Calculations on barium tungsten oxide (BaWO4) (space group #63) with r²SCAN yield a V_zz(Ba) of 7.92 ×10²¹ V/m², a η_Q(Ba) of 0.06, a size of the Ba NMR quadrupolar coupling C_Q of 45.2 MHz, a highest zero-field quadrupole resonance frequency of the Ba nuclei of 22.6 MHz, a V_zz(W) of 30.6 ×10²¹ V/m² and a η_Q(W) of 0.49.
With r²SCAN, we obtain for Sr2EuRuO6 (space group P21/c) a V_zz(Sr) of -4.51 ×10²¹ V/m², a η_Q(Sr) of 0.29, a size of the Sr NMR quadrupolar coupling C_Q of 33.3 MHz, a highest zero-field quadrupole resonance frequency of the Sr nuclei of 5.51 MHz, a V_zz(Ru) of -1.06 ×10²¹ V/m² and a η_Q(Ru) of 0.32.
With r²SCAN, we obtain for CdGaON (space group #29) a V_zz(O) of 3.24 ×10²¹ V/m², a η_Q(O) of 0.37, a size of the O NMR quadrupolar coupling C_Q of 2.00 MHz, a highest zero-field quadrupole resonance frequency of the O nuclei of 0.585 MHz, a V_zz(N) of -0.24 ×10²¹ V/m² and a η_Q(N) of 0.63.
Calculations on Rb2BeHfSe4 (space group Fddd) with r2SCAN+rVV10 yield a V_zz(Rb) of 3.00 ×10²¹ V/m², a η_Q(Rb) of 0.63, a size of the Rb NMR quadrupolar coupling C_Q of 9.68 MHz, a highest zero-field quadrupole resonance frequency of the Rb nuclei of 5.16 MHz, a V_zz(Be) of -0.088 ×10²¹ V/m² and a η_Q(Be) of 0.01.
Calculations on K2ZrAs2S6 (space group #147) with r2SCAN+rVV10 yield a V_zz(K) of -0.55 ×10²¹ V/m², a η_Q(K) of 0.00, a size of the K NMR quadrupolar coupling C_Q of 0.807 MHz, a highest zero-field quadrupole resonance frequency of the K nuclei of 0.403 MHz, a V_zz(Zr) of -0.72 ×10²¹ V/m² and a η_Q(Zr) of 0.00.
With r²SCAN, we obtain for CaNi3Al2 (space group P6/mmm) a V_zz(Ca) of 1.51 ×10²¹ V/m², a η_Q(Ca) of 0.00, a size of the Ca NMR quadrupolar coupling C_Q of 1.49 MHz, a highest zero-field quadrupole resonance frequency of the Ca nuclei of 0.319 MHz, a V_zz(Ni) of 1.93 ×10²¹ V/m² and a η_Q(Ni) of 0.12.
Calculations on Cs4TlCa3Br12 (space group Im-3m) with r2SCAN+rVV10 yield a V_zz(Cs) of 0.25 ×10²¹ V/m², a η_Q(Cs) of 0.04, a size of the Cs NMR quadrupolar coupling C_Q of 0.021 MHz, a highest zero-field quadrupole resonance frequency of the Cs nuclei of 0.004 MHz, a V_zz(Tl) of -0.094 ×10²¹ V/m² and a η_Q(Tl) of 0.01.
With r²SCAN, we obtain for Y6PSe2S3 (space group #12) a V_zz(P) of -0.09 ×10²¹ V/m², a η_Q(P) of 0.45, a V_zz(Se) of 1.14 ×10²¹ V/m² and a η_Q(Se) of 0.30.
With r2SCAN+rVV10, we obtain for C14H9IN2 (space group P-1) a V_zz(I) of 107 ×10²¹ V/m², a η_Q(I) of 0.03, a size of the I NMR quadrupolar coupling C_Q of 1784 MHz and a highest zero-field quadrupole resonance frequency of the I nuclei of 535 MHz.
Calculations on Y(SH)2Cl (space group #11) with r2SCAN+rVV10 yield a V_zz(Y) of 2.84 ×10²¹ V/m², a η_Q(Y) of 0.76, a V_zz(Cl) of -6.80 ×10²¹ V/m², a η_Q(Cl) of 0.11, a size of the Cl NMR quadrupolar coupling C_Q of 13.4 MHz and a highest zero-field quadrupole resonance frequency of the Cl nuclei of 6.73 MHz.
Calculations on TiV5W4 (space group #123) with r²SCAN yield a V_zz(Ti) of -1.06 ×10²¹ V/m², a η_Q(Ti) of 0.00, a size of the Ti NMR quadrupolar coupling C_Q of 6.34 MHz and a highest zero-field quadrupole resonance frequency of the Ti nuclei of 1.36 MHz.
With r²SCAN, we obtain for Y2AgAl (space group #123) a V_zz(Y) of -1.36 ×10²¹ V/m², a η_Q(Y) of 0.00, a V_zz(Ag) of 1.04 ×10²¹ V/m², a η_Q(Ag) of 0.00, a V_zz(Al) of -1.80 ×10²¹ V/m² and a η_Q(Al) of 0.00.